Computed values

[r2SCAN] rhombohedral In₂O₃: density = 7.23 g/cm³, energy above competing phases = 21 meV/atom, cohesive energy = 4.49 eV/atom; vs experiment: density = 7.31 g/cm³ (rhombohedral, calculated from the unit cell); In2O3 (cubic, Ia-3): cohesive energy = 2152 kJ/mol, or 4.461 eV per atom (atomization energy at 0 K)
[r2SCAN] Zr₂NbC₂(101) surface (C2/m, monoclinic): work function = 3.43 eV
[r2SCAN] EuSnI₄ (P2/c, monoclinic) (remark: the magnetic order is undecided): largest atomic moment = 6.93 μB, magnetisation = 0.30 T, lead of parallel spins over the best other order = 0.0 meV per magnetic atom
[Boltzmann equation in r2SCAN] RhNbO₄ (C2/m, monoclinic): share of the lattice thermal conductivity that is tunnelling between modes at 300 K by the Boltzmann equation in r2SCAN = 1.29 %, ratio of the best direction's lattice thermal conductivity to the worst's at 300 K by the Boltzmann equation in r2SCAN = 1.52, lattice thermal conductivity in r2SCAN at 300 K in the worst direction = 18.2 W/(m K), mean width of the phonons, as a share of their frequency, at 300 K by the Boltzmann equation in r2SCAN = 0.90 %, mean lattice thermal conductivity at 300 K by the Boltzmann equation in r2SCAN = 21.71 W/(m K)
[rev-vdW-DF2] LiBa₂Zn (R3m, rhombohedral): density = 3.62 g/cm³, energy above competing phases = 52 meV/atom, states at Fermi level = 0.93 per eV per atom
[anisotropic Eliashberg theory in r2SCAN] Sc₄GaS₃ (P6₃/mmc, hexagonal), spin-orbit: if heavy: superconducting temperature by anisotropic Eliashberg theory in r2SCAN, with any correction for spin-orbit coupling = 3.7 K
[r2SCAN] RhTi₃S₆ (R-3, rhombohedral): bulk modulus = 87 GPa
[r2SCAN] Fe₃Si(310) surface (I-42m, tetragonal): surface energy = 2.03 J/m2